Calculated properties

- TiAl3 (001)/tetragonal GeO2 (100): r²SCAN+rVV10 shortest nearest-neighbour distance across the interface 1.77 Å, dipole potential step across the interface -1.37 eV
- Fm-3m Rh(111) on P63/mmc WS2(0001): r²SCAN+rVV10 shortest nearest-neighbour distance across the interface 2.34 Å, dipole potential step across the interface 0.47 eV